According to ωB97M-V/SMD//B3LYP-D4 with no outer waters, the monoanion [Cd(OH)3(H2O)]⁻ in water solution (distorted tetrahedral, singlet) has a partial charge on Cd from IAO population analysis of 1.52 e, a ⟨q_IAO⟩ of the OH ligands of -0.85 e, an IAO charge on the water ligand of 0.03 e and a most positive H atomic charge (IAO) of 0.423 e.
According to rev-vdW-DF2, the IrAl(110) slab with one Ta atom substituted at the Ir site 2.3 Å below its Al/Ir-terminated surface has a perpendicular height of tantalum measured from the outermost atoms of the clean surface of -1.86 Å, an off-site displacement of Ta of 0.48 Å, a d_min(Ta–Ir) of 2.52 Å, a d_min(Ta–Al) of 2.79 Å, a Bader effective charge of Ta of 0.99 e and a largest atomic displacement in the host lattice of 0.48 Å.
At the ωB97M-V//ωB97X-D3(BJ) level, gaseous TiCpMe (name: (cyclopentadienyl)(methyl)titanium) (remark: a ground state's spin is unsure; more diffuse functions might bind the anion more) shows a Ti(3d) character of the attached electron's orbital at the anion's equilibrium geometry of 88 %, a C(2p) character of the attached electron's orbital at the anion's equilibrium geometry of 10 % and a root-mean-square (RMS) radius of the orbital occupied by the extra electron in the geometry-optimized anion of 1.4 Å.
At the r2SCAN+rVV10 level, a cluster of 6 molybdenum atoms on the (101) face of α-cristobalite SiO2 bearing 4.9 NH2 groups per square nanometer (lowest heaped or upright form) (remark: may include a change of the surface itself; the surface is metastable, as it has a lower form) shows a r_min(Mo-Mo) within the cluster of 2.21 Å, a shortest interatomic distance to N in the surface of 2.31 Å, a Bader charge transfer from the cluster to the support (positive when the cluster loses electrons) of 0.08 e, a Hirshfeld-partitioned net spin moment on the supported cluster of 0.0 μ_B and an E_adh, frozen free-cluster reference (positive = bound) of 3.30 eV.
According to optB88-vdW//r2SCAN+rVV10, the reaction O-H* + WCl5 → O-WCl4* + HCl at a full inhibitor layer of acetylacetone (enol) (bound by Hacac + OH* → C5H7O2* + H2O; 3.6 per nm²) on OH-terminated amorphous Al2O3 (7.2 OH nm⁻²) (1.11 nm² cell) (remark: not checked against measurements; a surface atom is drawn up, over an unknown barrier; one patch of a glass that a learned potential made; the slab has a lower form) has a ΔE, separated reactants → adsorbed products of -0.62 eV and a ΔEr for non-interacting reactants going to non-interacting products of -0.39 eV.
At the PBEsol ΔSCF on r2SCAN geometries level, a vacancy on the hafnium sublattice (VHf) in zircon-type HfSiO4 (charge -2, atom: Hf with 7 O at 1.96 to 2.22 Å, 3.6 Å from the defect) (remark: such values missed their lab check, which had only other elements; the frozen core may make Hf's shifts 10 to 20% too large) shows a Hf 4f core-level shift relative to the perfect crystal of -0.70 eV.
At the PBEsol on HSE06 geometries level, a phosphorus atom occupying a nitrogen lattice site (PN) in β-Si3N4 (charge +1, spin 1/2, on the N site with 3 Si at a mean 1.73 Å, about C3h symmetry, nucleus: Si with 3 N at 1.70 to 1.71 Å and 1 P at 2.12 Å, 2.12 Å from the atom with the most spin, mean of 3 alike) (remark: this charge is never the stable one; the isotropic part lacks core polarization) shows an A_iso(²⁹Si) of 14.8 MHz and a b(²⁹Si) (A∥ = a + 2b) of 0.75 MHz.
At the r2SCAN+rVV10 level, O3 adsorbed on bare monoclinic ZrO2(-111) (coverage 0.75 per nm², intact) shows a shortest O_ads–Zr_surf bond distance of 2.25 Å, a shortest bond from adsorbate O to surface O of 1.46 Å and a maximum change in O–O bond length upon adsorption of 0.197 Å.
At the ωB97M-V//ωB97X-D3(BJ) level, dissociative electron ionisation of isolated SiH2(C2H4) (products: SiH2, C2H4⁺, 2 e⁻) (remark: not checked against measurements) shows a thermochemical reaction threshold ΔE(0 K) of 12.12 eV.
According to r2SCAN+rVV10, wurtzite-structure GaN containing 8.33 at.% calcium and 8.33 at.% germanium relative to total cations (stress-free, one quasi-random Ga40Ca4Ge4N48 cell) has a mean Born effective charge of N, ⊥ c of -2.65 e and a Z*33(N), mean, with axis 3 along c of -2.77 e.
According to RPBE//rev-vdW-DF2, NHNH* → 2 NH* on Ir(211) has an Ea from the adsorbed reactant of 1.45 eV and an ETS relative to the gas-phase reactant of -0.87 eV.
According to r2SCAN + Boltzmann transport with a constant mean free path, Ru3ScC [#221] (r2SCAN structure) (remark: this method missed its lab check) has a Hall carrier density at 295 K from the absolute value of the average Hall coefficient of 3.01 ×10²² cm⁻³ and a 295 K Hall mobility per nm of MFP of 1.59 cm2/V·s.
At the transition-state theory on HSE06-D3(BJ)//r2SCAN+rVV10 level, the reaction PH3(g) → PH2* + H* (dissociative adsorption) at the two atoms of one dimer (bare Ge and bare Ge) on clean Si0.75Ge0.25(001)-2×1, strained to the lattice of Si (−1.0%) (2.36 nm² cell) (remark: r2SCAN+rVV10 missed its lab check on barriers; one random arrangement of the alloy) shows a log10 of the reaction rate per free site in s⁻¹ from the gas at 1 Torr and 400 °C of 3.3, a log10 of the reaction rate per free site in s⁻¹ from the gas at 1 Torr and 600 °C of 3.1, a log10 of the reaction rate per free site in s⁻¹ from the gas at 1 Torr and 800 °C of 3.1 and a log10 of the reaction rate per free site in s⁻¹ from the gas at 1 Torr and 1000 °C of 3.0.
At the r2SCAN on HSE06 geometries level, an iron atom occupying an indium lattice site (FeIn) in cubic In2O3 (charge +2, spin 3/2, on the In site with 6 O at a mean 2.18 Å, about S6 symmetry, nucleus: In with 6 O at 2.11 to 2.25 Å, 3.84 Å from the atom with the most spin, mean of 6 alike) shows a CQ(¹¹⁵In) of -145 MHz and an atomic spin population (Voronoi partitioning) of 0.001 electrons.
According to ωB97X-D3(BJ), the gas-phase reaction HfCl4 + Si(NH2)4 → Hf(NH2)Cl3 + SiCl(NH2)3 (second reactant: a molecular model of an amino group; surface modeled: silicon nitride) (remark: another of the model's groups binds in the highest saddle, which may lie too low) has a ΔS‡(298 K, 1 bar) relative to separated reactants on the singlet surface of -194.3 J/(mol K) and a change in zero-point energy on going from the free reactants to the singlet transition state of 15.6 kJ/mol.
According to ωB97M-V//ωB97X-D3(BJ), gaseous MoH(CO) (name: carbonylhydridomolybdenum) has an electronic energy difference E(quartet) − E(sextet) of 0.20 eV.
According to HSE06-D3(BJ)//r2SCAN+rVV10, the reaction Hf* + 4 F* + 4 Hhfac(g) → Hf vacancy + Hf(hfac)4(g) + 4 HF(g) at a top Hf atom (originally bonded to 6 F) on a-HfF4 (1.39 nm² cell) (remark: r2SCAN+rVV10 missed its lab check on which materials etch; one site of one small amorphous model) has an energy of the overall reaction per atom removed of 2.20 eV.
At the rev-vdW-DF2 on r2SCAN+rVV10 geometries level, the reaction B-N + HF → B-F + H-N of one molecule with one B-N bond in non-crystalline sp² BN (mean over 3 typical bonds) (remark: the same calculation in r2SCAN+rVV10 missed its lab check on reaction energies; the glass is a bond-switching model; many such bonds gave no path; at some sites the attacked bond doesn't fully break) shows an energy of reaction from the separated gas molecule and glass, negative when energetically favored of -0.59 eV.
At the DD-PBE0 on r2SCAN+rVV10 geometries level, anatase TiO2 with 1 Be for Ti and 1 O vacancy in 16 formula units (lowest arrangement found, stress-free, space group P1) (remark: not checked against measurements) shows a theoretical band gap of 3.78 eV.
At the r2SCAN+rVV10//rev-vdW-DF2 level, Al(C2H5)(EtCp) adsorbed on Al-terminated RuAl(100) (remark: the same calculation in rev-vdW-DF2 missed its lab check) shows a formation energy w.r.t. Al(s) + CH4(g) + H2(g) of 8.32 eV.
At the r²SCAN level, an O atom (bonded to 2 In and 2 Ga; 3.55 Å from the defect) at interstitial H (charge -1; as a hydroxyl; nearest metals Zn at 2.3 Å, In at 2.5 Å, In at 2.6 Å, In at 2.6 Å and In at 2.8 Å) in In-Ga-Zn oxide (amorphous, 4:1:1 metal atomic ratio) (remark: not checked against measurements; a learned potential made the glass; it may ionize in a larger cell; metals trap two of the electrons, and in HSE06 such forms are almost never as stable as charge +1; without the cell's charged background, about 0.2 eV higher per unit of positive charge; with the core hole its sign may differ) shows an initial-state oxygen 1s core-electron binding energy minus its mean value in the film without defects of -0.10 eV and an initial-state O 1s core-level binding energy shift relative to the same atom in the defect-free structure of -0.06 eV.
According to PBE0-D3(BJ) on r2SCAN+rVV10 geometries, the reaction Si-Si + HF → Si-F + H-Si of one molecule with one Si-Si bond in a-SiOₓ (x = 1.75, Si40O70 model) (at one 2.37 Å bond picked for a low transition state, with the attacked Si bonded to 3 O and 1 Si, and the leaving Si to 3 O and 1 Si at angles of 107°, 110° and 112° to the bond) (remark: the same calculation in r2SCAN+rVV10 missed its lab check on reaction energies; the glass is a bond-switching model) has an energy of reaction from the separated gas molecule and glass, negative when energetically favored of -1.40 eV.
According to one-shot HSE06 on r2SCAN+rVV10 orbitals and geometries, the 19-cation-layer free-standing (210) slab of NaCl-type MgO (Fm-3m) (bare) (remark: not checked against measurements; the k-mesh can miss a band edge) has a two-surface average ionization energy (IE) of 6.41 eV, a depth of the conduction band minimum below the vacuum level, averaged over both faces of 1.63 eV and a theoretical band gap (counting any surface states) of 4.78 eV.
According to ωB97M-V/SMD//B3LYP-D4 with no outer waters, the aqueous half-reaction [VO2Cl(H2O)3] + H⁺ + e⁻ ⇌ [VOCl(OH)(H2O)2] + H2O (remark: this method missed its lab check; the method's mean absolute error on like measurements is 0.49 V) has a standard-state reduction potential referenced to SHE of 1.18 V.
At the rev-vdW-DF2 level, CH3C(CH)CH2/TiN(100) with mixed N/Ti termination shows a smallest bond length between C of the adsorbate and Ti of the surface of 2.08 Å and a length of the longest C-C bond within the adsorbed species of 1.51 Å.
According to HSE, an N dangling bond (back-bonded to two Si) near the nitrided SiO2/Si(001) interface (2.0 Å into the amorphous SiO2 from interface 2) (remark: one site in one model; this method missed its lab check) has an isotropic 14N hyperfine parameter at the most spin-polarized atom in charge state 0 of 24.8 MHz.
According to HSE, polar orthorhombic (Pca21) HfO2 with Y on 6.25% of the cation sites, Sc on 6.25% of the cation sites and compensating vacancies on 3.12% of the O sites (stress-free, one quasi-random Hf28Y2Sc2O62 cell, single domain, axis 1 the long one and 3 along the polarization as counted from fluorite) (remark: not checked against measurements) has an e33 piezoelectric coefficient of -0.93 C m⁻², an e31 piezoelectric coefficient of -1.15 C m⁻², an e32 piezoelectric coefficient of -1.15 C m⁻², an e15 piezoelectric coefficient of -0.11 C m⁻² and an e24 piezoelectric coefficient of 0.51 C m⁻².
At the r²SCAN level, niobium diffusion by exchange with a vacancy in ScAl3 [#221] (on Al's site, paired with a vacancy of Al, rich limits set by the pure elements or spontaneous vacancies, ignoring other compounds) (remark: this method missed its lab check; sensitive to the numerical settings; diffusion in real samples may be far faster) shows a Q with thermal equilibrium vacancies (Al-rich limit) of 2.77 eV and a Q with thermal equilibrium vacancies (Sc-rich limit) of 2.11 eV.
At the PBEsol on HSE06 geometries level, nickel in an interstitial position (Ni(i)) in GaN (charge +2, spin 1, about C3v symmetry, nucleus: Ga with 4 N at 1.84 to 2.06 Å and 1 Ni at 2.29 Å, 2.29 Å from the atom with the most spin, mean of 3 alike) shows a ⁶⁹Ga quadrupole coupling constant of -51.5 MHz and an atomic spin population (Voronoi partitioning) of -0.003 electrons.
According to HSE06 on r2SCAN geometries, a Ga atom (bonded to 4 O; 2.60 Å from the defect) at an O vacancy (charge +2; the missing O was bonded to 2 In and 1 Ga; nearest metals In at 2.5 Å, In at 2.6 Å, Ga at 2.6 Å, Ga at 3.2 Å and Zn at 3.2 Å) in InGaZnO4 quenched into the amorphous state at 3 K ps⁻¹ (remark: such values missed their lab check; a learned potential made the glass) has a nuclear quadrupole coupling constant C_Q of ⁷¹Ga of -30.1 MHz.
At the r2SCAN+rVV10 level, the etch step (*Ge)GeF3 + HF(g) + H2O(g) → *GeH + GeF4(g) + H2O(g) (HF breaking the last Ge-Ge back bond, with H2O as the proton's relay; once the site has reacted with 2 HF) on Si0.5Ge0.5(100)-(2×1), with one H on each dimer atom (1.22 nm² cell) (remark: this method missed its lab check on barriers; one random arrangement of the alloy) shows an intrinsic activation energy (relative to the adsorbed reactant) of 1.97 eV, a transition-state energy relative to the separated reactants of 0.95 eV and an Ea,rev (from the adsorbed products) of 0.85 eV.
At the TASK level, an O vacancy near the interface of SiO2 on 4H-SiC(11-20) (4.9 Å into the amorphous SiO2 from interface 1, at a site bonded to 2 Si) (remark: one site in one model; not converged with the cell's size; the same calculation in HSE06 missed its lab check) shows a position of the +2/0 charge transition level relative to the valence-band maximum of 4H-SiC of 1.11 eV.